DFT results

## Cu native-oxide surrogate, Cu2O(100) with 5.6 bridging OH per square nanometer, reaction C2H5O* → C2H4 + OH* at a full inhibitor layer of ethanol (bound by EtOH + OH* → C2H5O* + H2O; 5.6 per nm²), supercell area of 1.43 nm²
transition-state theory on optB88-vdW//r²SCAN+rVV10 results
remark: r2SCAN+rVV10 missed its lab check on layers' densities and losses
log10 of the net rate per site in s⁻¹ at 150 °C, for this reaction in the absence of competing ones: -14.4
log10 of the net rate per site in s⁻¹ at 250 °C, for this reaction in the absence of competing ones: -9.0
log10 of the net rate per site in s⁻¹ at 350 °C, for this reaction in the absence of competing ones: -5.4
log10 of the net rate per site in s⁻¹ at 450 °C, for this reaction in the absence of competing ones: -2.8

## layered hexagonal GaN alloyed with B (4.17% of the cation sublattice), flat layers imposed, fully relaxed Ga46B2N48 supercell, one special quasi-random structure
HSE06 on r²SCAN+rVV10 geometries results
remark: not checked against measurements
valence band top measured from that of the wurtzite phase, using anion alignment: 0.30 eV
conduction band edge position relative to the wurtzite conduction band edge, aligned at the anions: -0.13 eV

## dimerized Si(100) (2×1) with a monolayer of F, one on each dimer atom, B atom (in BCl2; bonded to 2 Cl, and to F of the surface) of reacted BCl3 (split into BCl2F (with F from the slab, with no bond to the surface) and Cl (on Si)), 0.85 nm⁻² coverage
r²SCAN on r²SCAN+rVV10 geometries results
remark: other products may be lower; less sure, as electrons probably drifted into a level that the hole pulls down
final-state partial charge on B from Bader analysis, including the charge of the core hole: 1.23 e
change in adsorbate Bader electron population from the ground state to the core-hole state (overestimates electron transfer): 0.33

## reaction Mo(C6H6)2* → Mo(cyclo[CCHCHCHCHCH])(C6H6)* + H* on Mo(111)
rev-vdW-DF2 results
d(C–H) at the transition state for the bond being cleaved: 1.66 Å
magnitude of the TS imaginary frequency with the slab atoms held fixed: 930 cm^-1
q_ads(TS), net Bader charge: -0.77 e
ZPE difference between transition state and initial state: -0.15 eV

## C in Fd-3m, B on C's site next to a vacancy of C, charge 0, spin 1/2, about Cs symmetry, nucleus: C with 4 C at 1.50 to 1.56 Å, 1.5 Å from the atom with the most spin, mean of 2 alike
HSE06 results
remark: may be spin-contaminated
carbon-13 contact hyperfine coupling: -15.9 MHz
axial component b of the carbon-13 hyperfine tensor (A∥ = a + 2b): 1.16 MHz
spin density integrated over the atom's Voronoi cell: -0.003 electrons
local s-channel spin population (PAW-sphere projection): -0.003 electrons
N_p↑ − N_p↓ in the atom's PAW sphere: -0.011 electrons

## 180° domain wall of (010) orientation in ZrO2 in its polar orthorhombic Pca2_1 structure, tetragonal mode not reversed, polar layers shifted ½ cell, strain ⊥ P: +1.5% along a, 0% along b
PBEsol results
remark: not checked against measurements
E_DW: 262.5 mJ/m²
domain-wall migration barrier for a one-step shift of the whole wall, with O staying in its cation tetrahedron: 64.0 mJ/m²
polarization discontinuity across the wall, O retained in its cation tetrahedron: 103.1 μC/cm²

## amorphous InGaZnO4, O atom (bonded to 2 Ga and 1 Zn; 3.55 Å from the defect) at an O vacancy holding one H (charge +1; as H on metal; the missing O was bonded to 1 Ga and 2 Zn; nearest metals Zn at 1.9 Å, Zn at 2.1 Å, Ga at 2.1 Å, Zn at 2.8 Å and In at 3.3 Å)
LAK on r²SCAN geometries results
remark: such values missed their lab check; a learned potential made the glass; includes a lasting rearrangement of the glass
¹⁷O C_Q: 2.53 MHz

## oxygen vacancy near the interface of (0001)-oriented Al0.25Ga0.75N with Al2O3, 1.1 Å into amorphous Al2O3 from interface 2 (N face, (000-1), of Al0.25Ga0.75N)
HSE06 results
remark: one site in one model; a nearby site is lower; a lower state of another sort isn't counted; the defect moves or rebonds away from this site; a lower structure may be missing; this method missed its lab check
thermodynamic charge-state transition energy (+2/0) from the valence band top of Al0.25Ga0.75N: 1.72 eV

## a-TiO2 slab with 4.1 surface OH per nm², MoCl5 adsorbed on a full inhibitor layer of butanethiol (bound by BuSH + OH* → C4H9S* + H2O; 2.7 per nm²), supercell area of 1.46 nm²
optB88-vdW//r²SCAN+rVV10 results
remark: not checked against measurements; one patch of a glass that a learned potential made
molecular adsorption energy (negative if bound): -1.68 eV

## free-standing (111) slab of polar orthorhombic (Pca21) HfO2 with 3 cation layers, polar axis along c, 1×2 supercell, 1 O²⁻ transferred from the negative to the positive surface per 90 Å²
one-shot HSE06 on r²SCAN+rVV10 orbitals and geometries results
remark: not checked against measurements; the k-mesh can miss a band edge
IE (positive polar face): 7.71 eV
E_vac − E_VBM at the negative polar surface: 7.50 eV
electron affinity (EA) on the face with positive polarisation charge: 2.02 eV
depth of the conduction band minimum below the vacuum level of the negative polar face: 1.81 eV
computed band gap (counting any surface states): 5.69 eV

## vacancy-compensated B-doped HfO2 (monoclinic, P21/c) with 12.5% B on cation sites and 3.12% vacancies on O sites, fully relaxed Hf28B4O62 supercell, one special quasi-random structure
r²SCAN+rVV10 results
average effective coordination number of B: 3.0
average bond length of B: 1.383 Å
average effective coordination number of Hf: 6.5
average bond length of Hf: 2.116 Å
average effective coordination number of O: 2.9
average bond length of O: 1.971 Å

## adsorbate-free GaP(110), reaction Mg (adatom) + Ga (top layer) → Mg (top layer) + Ga (adatom) (an adatom's exchange into the top layer), surface supercell of 1.25 nm²
rev-vdW-DF2//r²SCAN+rVV10 results
remark: not checked against measurements
activation energy E_a: 1.07 eV
reverse activation barrier with an intermediate as starting state: 1.09 eV

## the (10-11) twin boundary in WC-type MoP
r2SCAN results
remark: not checked against measurements
W_sep (work of separation): 3.20 J m-2

## AlN(10-10)-supported Ru_5 cluster (bare support), best structure from the search, no reaction with the substrate
r²SCAN+rVV10 results
remark: this method missed its lab check; a larger cell may hold a lower, longer shape
energy gain per atom on clustering of isolated adatoms (positive if clustering is favourable): 1.51 eV
ΔE for detaching one adatom to infinite separation on the surface: 2.16 eV
formation energy per metal atom (reference: bulk metal): 2.13 eV
E_bind per atom, free-atom reference (positive = stable): 4.54 eV
energy to split into supported clusters of 3 and 2 atoms: 2.20 eV

## Cu (111), bare, reaction HfCl4 → HfCl3* + Cl* at a full inhibitor layer of diethyl sulfide (bound by Et2S → C4H9S* + ½ H2; 2.7 per nm²), less one molecule per cell,, surface cell area 1.48 nm², p = 10 Pa
transition-state theory on optB88-vdW//r²SCAN+rVV10 results
remark: not checked against measurements; the inhibitors move aside, over an unknown barrier; with estimated vibrations
activation energy for reaction out of the adsorbed state from the Arrhenius equation at 250 °C: 0.30 eV
decadic logarithm of the rate coefficient in s⁻¹ for reaction out of the adsorbed state at 250 °C: 10.2
log10 of the reverse rate constant in s⁻¹ at 250 °C: 11.7
log₁₀ of the forward reaction rate per surface site (s⁻¹) at 250 °C, back reaction ignored: 4.1

## Pt(111)/w-Ga0.67Sc0.33N(0001)/Pt(111) capacitor in short circuit, t_FE = 8 cation layers, ordered alloy (minority-cation zigzag chains), Pt (fcc) strained to the FE, abrupt interfaces, single domain
RPBE on r²SCAN+rVV10 geometries results
remark: the same calculation in r2SCAN+rVV10 missed its lab check; includes any change in the interface's bonding
n-type SBH difference between polarization states (away from minus toward the electrode): -0.25 eV

## additional Cl atom in a-Ti42Si8N50, in one cell, at the highest saddle of the easiest endless path, with nearby atoms Si 2.16, Ti 2.23, Si 2.37, Ti 2.43, Ti 2.54 Å away, without zero-point energy
PBEsol on rescaled r²SCAN geometries results
remark: not checked against measurements; for H in metallic glasses such barriers are mostly above the measured ones; a learned potential made the glass
activation energy Q_p for permeation from gaseous Cl2 on a per-atom basis: 1.59 eV

## an isolated pair of neutral Ar and Pb atoms, lowest electronic state found, the interaction energy over the bare nuclei's repulsion
scalar-relativistic r²SCAN results
remark: not checked against measurements; lacks spin-orbit coupling, which matters here
ratio of the interatomic potential to the unscreened nuclear Coulomb repulsion at 1.6 Å: 0.00147
ratio of the interatomic potential to the unscreened nuclear Coulomb repulsion at 1.8 Å: 0.000795
ratio of the interatomic potential to the unscreened nuclear Coulomb repulsion at 2 Å: 0.000417
ratio of the interatomic potential to the unscreened nuclear Coulomb repulsion at 2.2 Å: 0.000209
ratio of the interatomic potential to the unscreened nuclear Coulomb repulsion at 2.4 Å: 9.6e-05
ratio of the interatomic potential to the unscreened nuclear Coulomb repulsion at 2.6 Å: 3.7e-05

## the reaction RhO(CH2CHCH2)* → Rh(CH2CHCH2)* + O* on Rh(111)
RPBE//rev-vdW-DF2 results
forward barrier E_a,fwd, referenced to the adsorbed reactant: 0.09 eV

## hexagonal BN, substitutional chromium impurity at the boron site (Cr(B))
r²SCAN+rVV10 results
no. of unpaired electrons for defect charge +1: 2
no. of unpaired electrons for defect charge 0: 3
on-site magnetic moment of Cr in the +1 charge state, integrated over the PAW sphere: 1.80 μ_B
on-site magnetic moment of Cr in the 0 charge state, integrated over the PAW sphere: 2.57 μ_B

## Ru(CO)/Ru(0001) adsorption system
optB88-vdW//rev-vdW-DF2 results
remark: the same calculation in rev-vdW-DF2 missed its lab check
formation energy ΔE_f with respect to solid ruthenium and gaseous CH4, H2O and H2: 2.13 eV

## interstitial Ag in amorphous Ta50Si20N30, initially placed in the largest voids and relaxed, averaged over sites
RPBE on r²SCAN geometries results
remark: not checked against measurements; a learned potential made the glass; the glass settled further at some sites
solution energy with respect to elemental bulk Ag: 1.25 eV

## gas-phase reaction WO(NMe2)4 → W(O)H(NMe2)3 + MeN=CH2
transition-state theory on CCSD(T)//PBE0-D3(BJ) results
remark: not checked against measurements
decadic logarithm of k∞ in s⁻¹ at a temperature of 200 °C: -5.0
decadic logarithm of k∞ in s⁻¹ at a temperature of 300 °C: -1.9
decadic logarithm of k∞ in s⁻¹ at a temperature of 400 °C: 0.3

## pseudomorphically strained Hf thin film on an adsorbate-free Ti-terminated TiN(111) substrate, θ = 2 ML
r²SCAN+rVV10 results
remark: the slab's magnetism may be an artefact
work function (WF): 4.70 eV
shortest distance between the first layer and substrate Ti atoms: 3.09 Å
abs(μ_spin) per atom (Hirshfeld, top layer): 0.37 μ_B
d-band centre of the outermost atomic layer, referenced to the Fermi energy: 1.73 eV

## the aqueous conversion of [Cu(C6H5O7)(OH)(H2O)]²⁻ (distorted square pyramidal, doublet, ligand bound by 1 alcohol OH and 2 carboxyl O, protonated at coordinated alcohol O) to [Cu(C6H5O7)(OH)(H2O)2]²⁻ (octahedral, doublet, ligand bound by 1 alcohol OH and 2 carboxyl O, protonated at coordinated alcohol O), balanced by liquid water; ligand, in any protonation state: citrate
LC-ωPBE-D3(BJ)/SMD//B3LYP-D4 with no outer waters results
remark: not checked against measurements
change in standard Gibbs free energy at 25 °C: 18.4 kJ mol⁻¹

## Si(001) with an overlayer of SiO2 (model 3), added F atom (bonded to 1 Si at 1.58 Å; 4.1 Å into the amorphous SiO2 from the interface) at a Si dangling bond (backed by three O) with added F (charge 0; 3.9 Å into the amorphous SiO2 from the interface) in a stack
PBEsol ΔSCF on HSE06 geometries results
remark: atoms' shifts narrowly missed their lab check; one small model of the interface
F 1s peak position in binding energy (zero at the Si VBM, one-point experimental calibration): 686.82 eV

## tetragonal MgF2, substitutional silicon impurity at the magnesium site (Si(Mg))
r²SCAN with HSE06 band edges results
remark: such peaks were too low in GaN
peak photon energy emitted if hole capture by the 0 charge state is radiative: 2.96 eV

## the aqueous oxidation of the Si-Si bond of SiH(SiH3)F-SiH3 (a cluster model of silicon) by HO2⁻, 3 further explicit waters, etchant at 1 mol/L, multistep oxidation
ωB97M-V/SMD//B3LYP-D4 results
remark: this method missed its lab check
free energy of the pre-reaction complex with respect to the isolated reactants at 25 °C: 10.3 kJ mol⁻¹
ΔG of the first intermediate (adduct) vs. separated reactants at 25 °C: 9.9 kJ mol⁻¹
Gibbs energy of the second transition state relative to the separated reactants (Si-O forms and Si-O breaks, 25 °C): 15.5 kJ/mol
Gibbs energy of the second intermediate relative to the separated reactants (with the bond whole, 25 °C): 1.7 kJ/mol
Gibbs energy of the third transition state relative to the separated reactants (Si-O forms and Si-O breaks, 25 °C): 18.0 kJ/mol
ΔG(separated reactants → adduct IM3) at 25 °C: -36.8 kJ mol⁻¹

## aqueous conversion of [Bi(C3H4N2)(OH)(H2O)5]²⁺ (distorted pentagonal bipyramidal, singlet, ligand bound by 1 ring N, protonated at ring N) to [Bi(C3H4N2)(OH)(H2O)3]²⁺ (square pyramidal, singlet, ligand bound by 1 ring N, protonated at ring N), balanced by liquid water; ligand, in any protonation state: imidazole
r²SCAN-D4/SMD//B3LYP-D4 with no outer waters results
remark: not checked against measurements
change in standard Gibbs free energy at 25 °C: -8.3 kJ mol⁻¹

## amorphous oxide of In and Zn in the atomic ratio 1:5, O atom (bonded to 4 Zn; 3.00 Å from the defect) (the lower in coupling of 2 such) at interstitial H (charge -1; as a hydroxyl; nearest metals Zn at 2.3 Å, Zn at 2.3 Å, In at 2.5 Å, Zn at 2.6 Å and Zn at 2.6 Å)
LAK on r²SCAN geometries results
remark: such values missed their lab check; a learned potential made the glass; it may ionize in a larger cell; metals trap two of the electrons, and in HSE06 such forms are almost never as stable as charge +1; includes a lasting rearrangement of the glass
¹⁷O C_Q: 0.74 MHz

## the sublimation 2 HfCl4(s) → Hf2Cl8(g), chain structure, space group P2/c, 2 formula units per primitive cell
rev-vdW-DF2 results
remark: this method missed its lab check on differences between like compounds; this functional's sublimation energies depend on the pseudopotentials
ΔE_sub (static, no vibrations): 171.3 kJ mol⁻¹
sublimation enthalpy ΔH_sub at 298 K: 166.4 kJ mol⁻¹

## L10 PtCd
r²SCAN + spin-orbit coupling results
remark: not checked against measurements
electron-phonon coupling constant λ: 0.170
a-axis transport EPC constant: 0.187
transport EPC constant λ_tr (c axis): 0.168
ω_log: 9.49 meV